Simulation summary

| Crystal | Symmetry | Case | Functional | Formation enthalpy [eV] |
|---|---|---|---|---|
| K2MnV2O7 | P-421m | neutral V vacancy, V-rich | r2SCAN+U | 10.45 |
| Ag3SbS4 | Pmn2_1 | neutral sulfur monovacancy (V_{S}), S-rich growth conditions | r²SCAN | 0.57 |
| Bi10Se3 | R-3m | neutral bismuth monovacancy (V_{Bi}), Bi-rich growth conditions | r2SCAN+rVV10 | 0.42 |
| CuGa2Te4 | I-42m | neutral Cu vacancy, Cu-rich | r2SCAN+rVV10 | 0.81 |
| Ca2MnIrO6 | P2_1/c | neutral oxygen monovacancy (V_{O}), O-rich growth conditions | r²SCAN | 3.26 |
| ZnInGaTe4 | I-4 | neutral zinc monovacancy (V_{Zn}), Zn-rich growth conditions | r2SCAN+rVV10 | 2.42 |
| CuPdS2 | Pmna | neutral Pd vacancy, Pd-rich | r2SCAN+rVV10 | 2.12 |
| Cu2ZnSiTe2S2 | C2 | neutral sulfur monovacancy (V_{S}), S-rich growth conditions | r²SCAN | 2.85 |
| Hf3ZrN4 | P63/mmc | neutral N vacancy, N-rich | GGA-PBEsol | 3.49 |
| BaLaMgRuO6 | R3 | neutral oxygen monovacancy (V_{O}), O-rich growth conditions | r²SCAN | 3.86 |
| RbAgIn | P2_1/m | neutral indium monovacancy (V_{In}), In-rich growth conditions | r²SCAN | 1.06 |
| BaCu2Te2 | Pnma | neutral copper monovacancy (V_{Cu}), Cu-rich growth conditions | r²SCAN | -0.34 |
| CdZn2Te3 | Cc | neutral tellurium monovacancy (V_{Te}), Te-rich growth conditions | r2SCAN+rVV10 | 2.82 |
| BiSb3S6 | P21/m | neutral Bi vacancy, Bi-rich | r2SCAN+rVV10 | 2.75 |
| Cr3AlC2 | P-6m2 | neutral aluminum monovacancy (V_{Al}), Al-rich growth conditions | r²SCAN | 2.48 |
| CaTa2N4 | Cmcm | neutral nitrogen monovacancy (V_{N}), N-rich growth conditions | r²SCAN | 1.41 |